## RbBa(NH2)3 (space group #15)
DFT (r2SCAN) results
band gap E_g neglecting spin-orbit coupling (r2SCAN): 2.62 eV

## LuPd2Ge (space group Pnma)
DFT (r2SCAN) results
average QTAIM atomic volume of Lu: 14.6 Å³
average QTAIM atomic volume of Pd: 19.9 Å³
average QTAIM atomic volume of Ge: 16.0 Å³

## Hf5Ge3 (space group P63/mcm)
DFT (r2SCAN) results
ΔE_f: -0.74 eV atom⁻¹

## CsLi2As (space group #59)
r2SCAN+rVV10 results
calculated bandgap energy: 1.15 eV

## HfNbMo (space group #107)
DFT (r2SCAN) results
free-carrier plasma frequency: 5.29 eV
root mean square (RMS) electron velocity on the Fermi surface: 4.02 ×10⁵ m/s
ρλ: 7.89 ×10⁻¹⁶ Ω m²
minimum plasma frequency: 3.78 eV
maximum plasma energy ħω_p: 5.91 eV
ρ_0λ along the best axis: 6.44 ×10⁻¹⁶ Ω m²

## Ga3Sn5F19 (space group #108)
DFT (r2SCAN) results
electron effective mass in the ab plane: 2.0 m₀
effective electron mass in the c direction: 1.4 m₀

## Sc2Mn3Co (space group #63)
DFT (r2SCAN) results
total magnetic moment per atom: 0.41 μ_B/atom

## Rb3Pb2NiF9 (space group #164)
r2SCAN+U results
average volume per atom: 18.6 Å^3/atom

## La4BiSb2As (space group #10)
r2SCAN+rVV10 results
density of states at the Fermi level with spin-orbit coupling: 0.09 per eV per atom

## ordered Zr2Sn0.5Si0.5 (space group #124)
DFT (r2SCAN) results
smallest silicon–silicon separation d_min: 2.77 Å
smallest tin–tin separation d_min: 2.77 Å
Zr–Si nearest-neighbor distance: 2.82 Å

## Rb11O5Br (space group #12)
r2SCAN + spin-orbit coupling results
r2SCAN+SOC band gap: 0.81 eV

## Mg3AuZn2 (space group #65)
DFT (r2SCAN) results
free-carrier plasma energy without interband screening: 8.21 eV
smallest principal Drude plasma energy ħω_p: 8.13 eV
lowest volume plasmon energy E_p: 11.28 eV
negative of the ratio of the real to the imaginary part of the permittivity at 633 nm: 2.8
total solar absorptance of an opaque surface: 13 %
luminous transmittance of a 10 nm thick film: 24 %

## MnRhS4 (space group #14)
hybrid DFT (HSE06) results
calculated E_g (direct): 0.91 eV
bandgap calculated with spin–orbit coupling (SOC): 0.70 eV
calculated direct gap E_g,dir with spin-orbit coupling included: 0.90 eV

## C12H15ClN4O7 (space group #2)
r2SCAN+rVV10 results
valence-band separation E_v1 − E_v2: 0.06 eV

## La2IrSn2 (space group C2/m)
DFT (r2SCAN) results
interband ε_2 at 0.5 eV: 36
interband ε_2 at 0.75 eV: 28
interband ε_2 at 1 eV: 21
interband ε_2 at 1.25 eV: 18
interband ε_2 at 1.5 eV: 17
interband ε_2 at 2 eV: 19

## Rb2Cr2SnSe6 (space group #12)
r2SCAN+rVV10 shifted to the HSE06 gap results
calculated energy difference ΔE (absorption onset minus band gap): 0.31 eV
direct absorption edge (α = 10 μm⁻¹): 2.21 eV
α_direct at λ = 589 nm: 1.1 per μm
limiting efficiency of a 0.5-micrometre-thick solar cell based on the direct absorption spectrum: 18.1 %